Simulation summary

Rb3LiU3S8 (space group No. 166) / r²SCAN+rVV10 / conduction-band effective mass parallel to the ab plane 3.0 m_e
Sr2Zn(SeO3)3 (space group No. 2) / r2SCAN meta-GGA / effective mass mn* for electrons 3° away from the a axis 2.6 m_e / conduction-band effective mass 6° off the ac-plane normal 4.3 m_e / electron effective mass in a direction tilted 19 degrees from the c axis 11 m_e
RhF6 (space group No. 62) / r²SCAN+rVV10 / electron effective mass along b 28 m_e / electron mass parallel to the a-axis 39 m_e
Tl4PuO5 (space group I4/m) / r2SCAN meta-GGA / conduction-band effective mass parallel to the ab plane 12 m_e / electron mass parallel to the c-axis 2.8 m_e
Cs3Mn2Br7 (space group No. 139) / r²SCAN+U+rVV10 / conduction-band effective mass parallel to the ab plane 0.33 m_e / electron mass parallel to the c-axis 1.1 m_e
Sr4As2O (space group No. 11) / r²SCAN+rVV10 / effective mass of electrons normal to the (100) plane 0.16 m_e / electron effective mass along b 0.18 m_e / electron mass parallel to the c-axis 0.40 m_e
Rb3K3MgBr8 (space group No. 166) / r²SCAN+rVV10 / conduction-band effective mass parallel to the ab plane 0.43 m_e / electron mass parallel to the c-axis 0.44 m_e
Na3ThF7 (space group No. 8) / r2SCAN meta-GGA / electron mass parallel to the a-axis 0.72 m_e / electron effective mass along b 0.76 m_e / electron effective mass perpendicular to the ab plane 0.82 m_e
Li2CeAgBi2 (space group No. 164) / r2SCAN meta-GGA / conduction-band effective mass parallel to the ab plane 0.42 m_e / electron mass parallel to the c-axis 0.62 m_e
Cu2Mg(PO4)2 (space group No. 1) / r2SCAN meta-GGA / effective electron mass at 8° to the [10−1] direction 42 m_e
RaSrCrAmO6 (space group C2/c) / r²SCAN+U / electron mass parallel to the a-axis 1.8 m_e / electron effective mass along b 2.0 m_e / electron mass parallel to the c-axis 4.9 m_e
Li3Cr2TiS6 (space group No. 12) / r2SCAN meta-GGA / effective electron mass at 23° to the [101] direction 1.3 m_e / electron effective mass along b 1.4 m_e / effective electron mass at 18° to the [10−1] direction 3.5 m_e
Cu12Mo3O16(SO4)5 (space group Pm) / r2SCAN meta-GGA / electron effective mass along b 0.65 m_e
PdClF2 (space group No. 1) / r2SCAN meta-GGA / effective electron mass at 5° to the [011] direction 1.4 m_e / electron effective mass at 8° from the normal to the bc plane 6.2 m_e / effective electron mass at 8° to the [01−1] direction 28 m_e
C14H18CuMo4N10O13 (space group No. 2) / r²SCAN+rVV10 / electron effective mass along b 4.4 m_e
C7H7N3O2 (space group Pc) / r²SCAN+rVV10 / electron effective mass in a direction tilted 6 degrees from the c axis 1.2 m_e / electron effective mass at 6° from the normal to the bc plane 7.5 m_e / electron effective mass along b 9.5 m_e